First-principles data

[the study of adsorption in HSE06+D4 (starting from r2SCAN's structures)] ZnIn2SnP4 (100) surface in I-4, No. 82: E_ads(O) from HSE06+D4 = 0.01 eV, E_ads(S) from HSE06+D4 = -1.50 eV, HSE06+D4 adsorption energy difference (O minus S) = 1.507 eV
[the study of adsorption in HSE06+D4 (starting from r2SCAN+rVV10's structures)] ZrAsSe (011) surface in Immm, No. 71: E_ads(O) from HSE06+D4 = 0.33 eV, E_ads(S) from HSE06+D4 = -0.11 eV, HSE06+D4 adsorption energy difference (O minus S) = 0.44 eV
[the study of adsorption in HSE06+D4 (starting from r2SCAN's structures)] Ti3Nb2Mo (10-1) surface in P21/m, No. 11: E_ads(O) from HSE06+D4 = -3.10 eV
[the study of adsorption in HSE06+D4 (starting from r2SCAN+rVV10's structures)] La5AuTe4 (001) surface in I4/mmm, No. 139: E_ads(O) from HSE06+D4 = -1.28 eV, E_ads(S) from HSE06+D4 = -1.64 eV, HSE06+D4 adsorption energy difference (O minus S) = 0.361 eV
[the study of adsorption in HSE06+D4 (starting from r2SCAN's structures)] SrAgSb (10-12) surface in P63/mmc, No. 194: E_ads(O) from HSE06+D4 = 0.23 eV
[the study of adsorption in HSE06+D4 (starting from r2SCAN's structures)] LuNiGa (101) surface in Pnma, No. 62: E_ads(O) from HSE06+D4 = -2.00 eV, E_ads(N) from HSE06+D4 = -1.49 eV, HSE06+D4 adsorption energy difference (N minus O) = 0.51 eV
[the study of adsorption in HSE06+D4 (starting from r2SCAN's structures)] beryllium diphosphide (11-1) surface in C2/c, No. 15: E_ads(O) from HSE06+D4 = -0.38 eV, E_ads(S) from HSE06+D4 = -0.28 eV, HSE06+D4 adsorption energy difference (O minus S) = -0.091 eV
[the study of adsorption in HSE06+D4 (starting from r2SCAN's structures)] Zr2RhGe2 (20-1) surface in C2/m, No. 12: E_ads(O) from HSE06+D4 = -1.45 eV
[the study of adsorption in HSE06+D4 (starting from r2SCAN's structures)] hafnium(III) nitride (10-10) surface in P63/mmc, No. 194: E_ads(O) from HSE06+D4 = -2.59 eV
[the study of adsorption in HSE06+D4 (starting from r2SCAN+rVV10's structures)] InGeTe in R-3m, (0001) surface: E_ads(O) from HSE06+D4 = 2.56 eV, E_ads(S) from HSE06+D4 = 1.59 eV, HSE06+D4 adsorption energy difference (O minus S) = 0.971 eV
[the study of adsorption in HSE06+D4 (starting from r2SCAN's structures)] W2Ni3Si Laves phase (11-20) surface: E_ads(O) from HSE06+D4 = -1.61 eV
[the study of adsorption in HSE06+D4 (starting from r2SCAN's structures)] L21 Ni2NbGa (110) surface: E_ads(O) from HSE06+D4 = -2.05 eV, E_ads(N) from HSE06+D4 = -2.26 eV, HSE06+D4 adsorption energy difference (N minus O) = -0.21 eV